Calculated properties

| crystal | space group | case | functional | result |
|---|---|---|---|---|
| intermetallic Sr4YIn5 | P4/mmm, #123 | - | r²SCAN | ε″ (interband, 3 eV) 6.3; ε″ (interband, 5 eV) 4.9 |
| NaS2 (sodium tetrasulfide) | I-42d, #122 | - | r²SCAN shifted to the HSE06 gap | static refractive index n(0) 2.11; high-frequency dielectric constant 4.47; n at 589 nm 2.23; long-wavelength refractive-index anisotropy 0.225; birefringence (λ = 589 nm) 0.278; Abbe number 13 |
| Fr2UTe3O12 | R-3m, #166 | - | r²SCAN | U-site μ_spin magnitude (incl. SOC) 0.87 μ_B |
| V2Ir3Pt3 | Pm | 193Ir Mössbauer spectrum | r²SCAN | mean isomer shift δ with respect to metallic iridium 0.32 mm/s |